Q: What does HSE06 on r2SCAN geometries give for an O atom (of a hydroxyl; neighbours Ga at 1.93 Å (which has 5 O), Zn at 2.18 Å (5 O), Zn at 2.24 Å (5 O); H at 0.971 Å; 0.97 Å from the defect) at interstitial H (charge +1; as a hydroxyl; nearest metals Ga at 2.3 Å, Zn at 2.6 Å, Zn at 2.6 Å, Ga at 3.0 Å and Zn at 3.3 Å) in amorphous Ga-Zn-O with Ga:Zn = 2:1 (remark: such values missed their lab check; a learned potential made the glass)?
A: The ¹⁷O NMR quadrupolar coupling parameter C_Q is -5.46 MHz and the η (EFG) is 0.71.

Q: What does ωB97X-D3(BJ) give for gaseous P(NH2)(OtBu)2⁺ (doublet, cation of: aminobis(tert-butoxy)phosphine)?
A: The zero-point energy E_ZP is 7.681 eV.

Task: estimate the DFT-r2SCAN result for a Ga atom (bonded to 5 O; 3.64 Å from the defect) at an O vacancy holding one H (charge +1; as H on metal; the missing O was bonded to 1 In and 2 Ga; nearest metals Ga at 1.9 Å, In at 2.1 Å, Ga at 2.4 Å, Zn at 2.8 Å and In at 3.6 Å) in amorphous mixed oxide of indium, gallium and zinc in the atomic proportions 1:2:1 (remark: not checked against measurements; a learned potential made the glass; without the cell's charged background, about 0.2 eV higher per unit of positive charge; with the core hole its sign may differ).
Answer: Ga 1s BE shift (initial state only) vs. mean Ga BE of the defect-free film -0.23 eV and Ga 1s binding energy shift without final-state effects, relative to the same atom in the absence of the defect 0.09 eV

Q: What does DFT-HSE06 give for B on C's site next to interstitial C in C in Fd-3m (in its lowest form at each charge)?
A: The hydrostatic strain-induced shift in formation energy for charge state q = +1 at ΔV/V = -1.5%, with E_F at the valence band maximum is 482 meV, the hydrostatic strain-induced shift in formation energy for charge state q = +1 at ΔV/V = +1.5%, with E_F at the valence band maximum is -471 meV, the formation energy shift for q = +1 at E_F = E_V under -2% in-plane biaxial strain on (001), energetically preferred orientation is 810 meV, the formation energy shift for q = +1 at E_F = E_V under +2% in-plane biaxial strain on (001), energetically preferred orientation is -1086 meV, the strain-induced shift in formation energy for the lowest-energy defect orientation, uniaxial stress along [110], -1% strain, q = +1, E_F = E_VBM is 162 meV and the strain-induced shift in formation energy for the lowest-energy defect orientation, uniaxial stress along [110], +1% strain, q = +1, E_F = E_VBM is -292 meV.

Q: What does r2SCAN+rVV10 give for the etch step *Zn + *OH + HF(g) → *Zn-F + H2O(g) (HF turning OH into H2O) on hydroxylated wurtzite ZnO(10-10), with 3.0 terminal OH, 3.0 bridging OH and 3.0 H2O per nm² (simulation cell of 1.34 nm²) (remark: charges from the smooth valence density)?
A: The transition-state Bader charge q of the reacting zinc atom is 1.32 e, the transition-state Bader charge q of the reacting oxygen atom is -1.35 e, the transition-state Bader charge q of the reacting fluorine atom is -0.80 e and the transition-state Bader charge q of the reacting hydrogen atom is 0.69 e.

Q: What does DFT-r2SCAN give for Si on Zr's site next to Ta on Zr's site in monoclinic ZrO2 in P21/c (charge +1, C1 symmetry, atom: the defect's Si, with 4 O as neighbours)?
A: The largest eigenvalue of the on-site force-constant matrix (all other atoms held fixed) is 41.3 eV/Å², the on-site force constant along the intermediate principal axis (all other atoms fixed) is 38.1 eV/Å² and the on-site IFC (softest axis, other atoms fixed) is 26.6 eV/Å².

Task: estimate the DFT-r2SCAN result for an O atom (bonded to 1 In and 2 Ga; 3.17 Å from the defect) at an O vacancy (charge 0; the missing O was bonded to 1 In and 2 Ga; nearest metals Ga at 1.6 Å, In at 1.7 Å, Ga at 1.9 Å, Ga at 3.0 Å and Ga at 3.4 Å) in amorphous In-Ga-O with In:Ga = 1:2 (remark: not checked against measurements; a learned potential made the glass; with the core hole its sign may differ).
Answer: O 1s BE shift (initial state only) vs. mean O BE of the defect-free film 0.47 eV and O 1s binding energy shift without final-state effects, relative to the same atom in the absence of the defect -0.15 eV

Q: What does DFT-r2SCAN give for an O atom (bonded to 3 In and 1 Ga; 3.40 Å from the defect) at interstitial H (charge -1; as a hydroxyl; nearest metals In at 2.6 Å, In at 2.6 Å, In at 2.6 Å, Ga at 2.8 Å and In at 2.9 Å) in amorphous In-Ga-O with In:Ga = 2:1 (remark: not checked against measurements; a learned potential made the glass; it may ionize in a larger cell; metals trap two of the electrons, and in HSE06 such forms are almost never as stable as charge +1; without the cell's charged background, about 0.2 eV higher per unit of positive charge; with the core hole its sign may differ)?
A: The O 1s BE shift (initial state only) vs. mean O BE of the defect-free film is 0.60 eV and the O 1s binding energy shift without final-state effects, relative to the same atom in the absence of the defect is -0.27 eV.

Q: What does PBEsol ΔSCF on HSE06 geometries give for a Si atom (bonded to 3 O at 1.61 to 1.62 Å and 1 N at 1.73 Å; 2.1 Å from the defect's centre; 1.7 Å into the amorphous SiO2 from the interface) at an N dangling bond (backed by two Si) with added F (charge 0; 2.1 Å into the amorphous SiO2 from the interface) in a stack of nitrided SiO2 on Si(001) (remark: atoms' shifts narrowly missed their lab check; one small model of the interface; the frozen core made Si's shifts 12% too large in test molecules; includes this model's interface dipole)?
A: The BE(Si 2p) − mean BE(Si 2p inside defect-free Si) is 3.26 eV, the silicon 2p chemical shift excluding final-state screening, referred to the average photoemission line inside the Si without the defect is 1.47 eV and the Si 2p final-state shift, referenced to the mean peak position in the interior of the pristine Si is 1.79 eV.

Q: What does transition-state theory on r2SCAN+rVV10 give for the reaction W-O + NH3 → W-NH2 + H-O of one molecule with one W-O bond in amorphous phase of WO₃ (attack on the W of an WO5 unit at one 1.94 Å bond chosen for a low saddle point, leaving O shared by 2 W with a bridging angle of 105°) (remark: not checked against measurements; a learned potential made the glass; other bonds change too; its cells are open ones, with large voids; may be several orders of magnitude too high; the search is unsure in glasses with a metal; no tunnelling or back reaction)?
A: The log10 of the first-order rate constant in s⁻¹ at 25 °C for a molecule adjacent to the bond is -4.4.

Task: estimate the r2SCAN+rVV10 on rescaled rev-vdW-DF2 geometries result for outward H diffusion at the Si-terminated (10-11) facet of hexagonal MoSi₂ (1.4 H atoms/nm², from the lowest-energy site at a depth of 2.15–4.3 Å to the lowest-energy site within 2.15 Å below the surface) (remark: not checked against measurements; not the effective barrier, as the route passes a lower minimum that would trap the atom).
Answer: E_TS − E_IS without zero-point energy 0.13 eV

Q: What does HSE06 on r2SCAN geometries give for a single Ti impurity in porous organosilicate glass (SiCOH) with methyl groups numbering two-thirds of the Si atoms (energetically preferred site of each cell, arithmetic mean over cells) (remark: not checked against measurements; the glass is a bond-switching model)?
A: The trap level E_t − E_v (2+/+) is 3.32 eV and the trap level E_t − E_v (+/0) is 4.29 eV.